{"formula": "α-cristobalite SiO2(101) with 4.9 single silanols per nm²", "case": "band of the Si-O stretch of OH bonded to Al and Si (one mode per cell) at the reacting site after the step O-SiMe3* + Al2Me6 → O-Al2Me5* + SiMe4 (earlier: SiMe3(NMe2) binds at O-H and loses NMe2 as HNMe2), 1.6 nm² cell", "xc": "rev-vdW-DF2", "remark": "such values missed their lab check in r2SCAN+rVV10; the product may have lower forms", "harmonic vibrational frequency [cm^-1]": 801}
{"formula": "Rh(111) (clean)", "case": "band of the symmetric Rh-O stretch of O bonded to three Rh (2 modes per cell) at the reacting site after the step O2 → O* + O* (O2 dissociates at its O-O bond), simulation cell of 1.0 nm²", "xc": "PBEsol", "remark": "such values missed their lab check in r2SCAN+rVV10; the product may have lower forms", "harmonic vibrational frequency (intensity-weighted average) [cm^-1]": 540}
{"formula": "amorphous InGaZnO4 with 6.9 OH/nm²", "case": "band of the scissor of CH2 bonded to C and N (mixed with the antisymmetric deformation of CH3 bonded to C; 2 modes per cell) at the reacting site before the step O-H* + O-SiH2(NEt2)* → (O)2SiH2* + HNEt2 (earlier: SiH2(NEt2)2 binds at O-H and loses NEt2 as HNEt2), simulation cell of 1.2 nm²", "xc": "r2SCAN+rVV10", "remark": "such values missed their lab check in r2SCAN+rVV10; one small patch, and a learned potential made the glass", "harmonic vibrational frequency (intensity-weighted average) [cm^-1]": 1492, "harmonic frequency with H replaced by D [cm^-1]": 1084}
{"formula": "adsorbate-free GaN(10-10)", "case": "band of the antisymmetric Ga-N stretch of NH bonded to three Ga (2 modes per cell) at the reacting site after the step H2O(g) → OH* + H* (at two bonded surface atoms (bare Ga and bare N)), simulation cell of 1.3 nm²", "xc": "r2SCAN+rVV10", "remark": "the product may have lower forms; less sure, as it couples to atoms that were held", "harmonic vibrational frequency (intensity-weighted average) [cm^-1]": 589, "harmonic frequency with H replaced by D [cm^-1]": 538}